DFT results

formula, symmetry, system, functional, strain energy per atom [meV per atom], longitudinal stress in uniaxial tension (+) or compression (−) [GPa]
LiAc4HgGe2, R-3m, "+3% uniaxial strain along [0001], other dimensions held", PET-MAD-S 1.6 (machine-learned potential), 5.286, 1.664